DFT results

| Crystal | Symmetry | Case | Functional | Remark | Result | experiment |
|---|---|---|---|---|---|---|
| WNi7 | P-6m2 | - | DFT (LDA) | - | density of states within about 0.4 eV of the Fermi level 1.263 states/eV per atom | - |
| Ga5InN5Sb | #156 | C on the N site (site 3 of 5), 1-in-15 replacement | DFT-r2SCAN | - | substitution energy 2.8 eV | - |
| BaGeIr | #129 | - | HISS+SOC | - | calculated band gap 0.0 eV | - |
| CuMn4Ti5 | #123 | - | DFT-r2SCAN | doubtful | density of states within about 0.2 eV of the Fermi level 0.922 states/eV per atom; spin polarisation near the Fermi level -47.54 %; largest spin moment on one atom 2.357 μB | - |
| GePdPt (100) | #129 | slab thickness = 5.7 Å | DFT-PBEsol | doubtful | density of states within about 0.2 eV of the Fermi level 0.450 states/eV per atom | - |
| SrPt2ZnIn | I-4m2 | - | r²SCAN+SOC | - | density of states within about 0.4 eV of the Fermi level 0.415 states/eV per atom | - |
| orthorhombic lanthanum scandium oxide | #62 | P on the O site (5-fold site), x_P = 8.33% | OFR2 | - | net spin moment of the cell 0.999 μB; largest spin moment on one atom 0.315 μB | - |
| CoSn2Y6 | #157 | neutral Y antisite on the Sn site, 27-atom host supercell | DFT-r2SCAN | - | density of states within about 0.4 eV of the Fermi level 1.017 states/eV per atom | - |
| CrWN2 | Cm | Nb substituting for W, 1 in 8 | DFT-PBEsol | - | density of states within about 0.4 eV of the Fermi level 0.438 states/eV per atom; net spin moment of the cell 0.091 μB; largest spin moment on one atom 2.095 μB | - |
| NbRh5Zr6 | #12 | Mn on the Zr site (next to 2 Nb and 6 Rh), 1-in-12 replacement | DFT-PBEsol | - | density of states within about 0.4 eV of the Fermi level 0.758 states/eV per atom; spin polarisation near the Fermi level 4.85 %; net spin moment of the cell 3.95 μB; largest spin moment on one atom 3.571 μB | - |
| Co3Si (001) | #63 | slab thickness = 10.9 Å | BLYP | - | density of states within about 0.2 eV of the Fermi level 0.932 states/eV per atom; largest spin moment on one atom 1.695 μB | - |
| alpha-V2O5 | Pmmn | P substituting for O (1-fold site), 1 in 20 | DFT-PBEsol | - | net spin moment of the cell 5 μB; largest spin moment on one atom 0.881 μB | - |
| GaInMg14 | #123 | neutral N interstitial defect, 64-atom host supercell | DFT-r2SCAN | - | largest shift of a host atom 0.124 Å | - |
| IScTe | #156 | 2D form, 4 monolayers | r²SCAN+D3(BJ) | - | mean distance to the nearest neighbour 2.896 Å; height between the outermost atoms 23.99 Å; mean spacing of the layers 6.854 Å | - |
| BiIn2Sr | - | slab model of the (100) surface, approximately 10 Å thick, indexed in the unit cell of the ordered structure | DFT-r2SCAN | doubtful | density of states within about 0.2 eV of the Fermi level 0.447 states/eV per atom | - |
| HfTaNb | P3m1 | neutral Nb-on-Ta antisite, 27-atom cell | DFT (LDA) | - | density of states within about 0.4 eV of the Fermi level 1.309 states/eV per atom | - |
| BaBrCdSb | #12 | - | r²SCAN0 | - | calculated band gap 1.5 eV | - |
| Al3IrTi | #221 | neutral Ti vacancy, 30-atom host supercell | DFT-r2SCAN | - | mean outward shift of the defect site's first shell of neighbours -0.067 Å; largest shift of a host atom 0.178 Å | - |
| Al5Ni2RuTi2 (101) | #123 | slab thickness = 11.4 Å | DFT-PBEsol | - | density of states within about 0.2 eV of the Fermi level 0.692 states/eV per atom | - |
| Pt2SSe3 | #6 | 2D form, 2 monolayers | HSE06+D3 | - | calculated smallest direct gap 1.480 eV | - |
| Y5Si3 | P63/mcm | Zn substituting for Si, 1 in 12 | DFT-r2SCAN | - | density of states within about 0.4 eV of the Fermi level 0.625 states/eV per atom | - |
| SbSiV (100) | #129 | slab thickness = 8.8 Å | DFT-HSE06 | - | density of states within about 0.2 eV of the Fermi level 0.218 states/eV per atom; spin polarisation near the Fermi level -81.50 %; largest spin moment on one atom 1.934 μB | - |
| InPO4 | I41/amd | neutral In vacancy, 36-atom cell | TASK | - | calculated widest gap near the Fermi level 4.338 eV; calculated gap between filled and empty levels 0.000 eV | undoped InPO4 (Cmcm): band gap = 3.8 eV |
| GeInS3 | - | neutral In vacancy in a sheet, supercell size: 30 atoms, reference: pure elements | SevenNet-0 (machine-learned potential) | - | formation energy 0.8 eV | - |
| AlC2InV4 | #187 | - | DFT-r2SCAN | - | density of states within about 0.4 eV of the Fermi level 0.602 states/eV per atom | - |
| Rh3Ta | #194 | - | r²SCAN-L | doubtful: it includes the strain energy of another functional's geometry | formation energy -0.6 eV per atom | - |
| Mg3ZnO4 | Cm | (010) surface, 8.2 Å film | r²SCAN+D3(BJ) | - | electron affinity 2.6 eV | - |
| HfN2V2W (110) | #99 | slab thickness = 6.5 Å | DFT-r2SCAN | - | surface energy 2.1 J/m² | - |
| As6Sc5Ti | #12 | - | r²SCAN+SOC | - | density of states within about 0.4 eV of the Fermi level 0.302 states/eV per atom | - |
| BaCrO4Sr | #11 | - | DFT-HSE06 | doubtful | hole mass (harmonic mean over directions) 5.181 m_e | - |
| Ge8SSe7 | #6 | Br on the Se site (site 3 of 5), 1-in-14 replacement | rVV10 | - | calculated widest gap near the Fermi level 0.792 eV; calculated gap between filled and empty levels 0.000 eV | - |
| gallium monosulfide (GaS) | #166 | Sb on the S site, 1-in-26 replacement | PET-MAD-S 1.6 (machine-learned potential) | doubtful: it includes the strain energy of another functional's geometry | substitution energy 2.4 eV | - |